Computed values

When the reaction Hf(CH3COO)4* → Hf vacancy + Hf(CH3COO)4(g) at a top Hf atom (originally bonded to 6 F; already out on the surface, 6.3 Å from its lattice site) on fluorinated monoclinic HfO2(-111), with 18.3 F per nm² (in a rebuilt form of the surface, 1.31 nm² cell) is calculated with RPBE//r²SCAN+rVV10 (remark: not checked against measurements; crowded by its periodic images; includes a rearrangement of the surface; the surface has many rebuilt forms, and lower ones may exist; the surface is metastable, as it has a lower form), the E_des(etch product) is -0.32 eV.
We ran RPBE//r²SCAN+rVV10 on the reaction Zn(OH)2* → Zn vacancy + Zn(OH)2(g) at a top Zn atom (originally bonded to 4 Cl) on δ-phase ZnCl₂(100) (1.82 nm² slab cell) (remark: not checked against measurements; a state may be metastable) and found that its E_des(etch product) is 2.29 eV.
We ran HSE06-D3(BJ)//r²SCAN+rVV10 on the reaction Co(CH3)2* → Co vacancy + Co(CH3)2(g) at a top Co atom (originally bonded to 5 F) on CoF₂ (110) surface (1.25 nm² slab cell) (remark: not checked against measurements) and found that its E_des(etch product) is 2.17 eV.
When the reaction Zr(CO)* + 4 F* → ZrF4(CO)(g) at the added Zr atom (originally bonded to 6 F) on β-ZrF₄(100) plus one ZrF₄ formula unit (1.54 nm² slab cell) is calculated with ωB97M-V//r²SCAN+rVV10 (remark: not checked against measurements), the E_des(etch product) is 2.18 eV.
When the reaction Fe(NH3)* + 2 Cl* → Fe vacancy + FeCl2(NH3)(g) at a top Fe atom (originally bonded to 5 Cl) on FeCl₂ (101̄4) surface (1.50 nm² slab cell) is calculated with r²SCAN+rVV10 (remark: not checked against measurements; includes a rearrangement of the surface; the vacancy's form may be peculiar to r2SCAN+rVV10), the E_des(etch product) is 2.19 eV.
When the reaction Sn(Me2amd)3* + F* → Sn vacancy + SnF(Me2amd)3(g) (Me2amd = N,N'-dimethylacetamidinate) at a top Sn atom (originally bonded to 6 F) on SnF4(001) (1.65 nm² cell) is calculated with r²SCAN+rVV10 (remark: not checked against measurements; a state may be metastable), the E_des(etch product) is 5.08 eV.
When the reaction Ni(OCH3)* + F* → Ni vacancy + NiF(OCH3)(g) at a top Ni atom (originally bonded to 5 F) on NiF₂ (110) surface (1.20 nm² slab cell) is calculated with r²SCAN+rVV10 (remark: not checked against measurements), the E_des(etch product) is 5.74 eV.
When the reaction Al(PMe3)* + 3 F* → Al vacancy + AlF3(PMe3)(g) at a top Al atom (originally bonded to 6 F) on α-AlF₃(011̄2), six-coordinated site (1.92 nm² slab cell) is calculated with rev-vdW-DF2//r²SCAN+rVV10 (remark: not checked against measurements; a state may be metastable), the E_des(etch product) is 4.93 eV.
When the reaction Al(en)* + 3 F* → Al vacancy + AlF3(en)(g) (en = ethylenediamine) at a top Al atom (originally bonded to 3 F and 3 O) on fluorinated α-Al2O3(0001), with 10.2 F per nm² (in a rebuilt form of the surface, 1.37 nm² cell) is calculated with ωB97M-V//r²SCAN+rVV10 (remark: not checked against measurements; a state may be metastable; the surface has many rebuilt forms, and lower ones may exist), the E_des(etch product) is 5.92 eV.
When the reaction Sr(acnac)2* → Sr vacancy + Sr(acnac)2(g) (acnac = 4-iminopent-2-en-2-olate) at a top Sr atom (originally bonded to 7 F) on SrF2(111) (1.29 nm² cell) is calculated with rev-vdW-DF2//r²SCAN+rVV10 (remark: not checked against measurements), the E_des(etch product) is 4.39 eV.
We ran HSE06-D3(BJ)//r²SCAN+rVV10 on the reaction CoI2* → CoI2(g) at the added Co atom (originally bonded to 4 Cl) on CoCl2(10-14) with one added CoCl2 unit (1.49 nm² cell) (remark: not checked against measurements) and found that its E_des(etch product) is 1.52 eV.
We ran ωB97M-V//r²SCAN+rVV10 on the reaction Zn(acac)* + F* → Zn vacancy + ZnF(acac)(g) at a top Zn atom (originally bonded to 5 F) on ZnF₂ (101) surface (1.32 nm² slab cell) (remark: not checked against measurements) and found that its E_des(etch product) is 3.53 eV.